Computed values

Ta4W3Fe in Pmmm, (011) surface, ending in TaFe over TaW
functional: r²SCAN
work function: 3.95 eV

HfTe5 in Cmcm, (010) surface, ending in 2 Te over Te
functional: r2SCAN+rVV10
work function: 4.52 eV

ThAu2 in P6/mmm, (0001) surface, ending in 2 Au over Th
functional: r²SCAN
work function: 4.69 eV

NdNiAl in P-62m, (0001) surface, ending in Ni2Al3 over Nd3Ni
functional: r²SCAN
work function: 4.53 eV

YbZnIn in P6_3/mmc, no. 194, (0001) surface, terminated by ZnIn over Yb
functional: r²SCAN
work function: 4.20 eV

CuFeCr4S8 in F-43m, no. 216, (311) surface, terminated by S (out of 3 S) over Cr, 3 S, S and Cu
functional: r²SCAN
work function: 5.61 eV

ScNb2Al4 in I4/mmm, no. 139, (100) surface, terminated by 2 Al over ScNb2
functional: r²SCAN
work function: 4.42 eV

AlV2O4 in I41/amd, (001) surface, ending in V2O4 over Al
functional: r²SCAN
work function: 3.70 eV